In experiments on bulk Si3N4 (amorphous), the band gap is 5.0 eV (approximate value).
Task: estimate the HSE06@PBE result for the (0001) surface of beta-Si3N4 [P63/m] (7.3 Å film).
Answer: theoretical energy band gap 3.36 eV